monoclinic zirconium dioxide (P21/c), complex of oxygen-site carbon and oxygen-site nitrogen, charge 0, spin 1/2, on the O site with 4 Zr at a mean 2.21 Å and the O site with 3 Zr at a mean 2.09 Å, about C1 symmetry, nucleus: C with 1 N at 1.41 Å and 4 Zr at 2.13 to 2.46 Å, part of the defect, 1.41 Å from the atom with the most spin by r²SCAN on HSE06 geometries (remark: this charge is never the stable one) -> net spin on the atom (in its Voronoi cell) 0.354 electrons